{"formula": "TaNbSe5", "sg": "Pmm2", "xc": "rSCAN", "hole mass (harmonic mean over directions) [m_e]": 0.852}
{"formula": "N2TiVW2", "sg": "C2221", "case": "-3% (001) biaxial strain", "xc": "PBE", "volume [Å³ per atom]": 11.2}
{"formula": "Cl4CsK3", "sg": "R-3m", "case": "ε_[11-20] = -1.6%, uniaxial", "xc": "PBE+D3(BJ)", "mean electron effective mass [electron masses]": 0.44}
{"formula": "GaGe2SbTe5", "sg": "P3m1", "case": "+1% (0001) biaxial strain", "xc": "rev-vdW-DF2", "strain normal to the (0001) plane [%]": -1.143}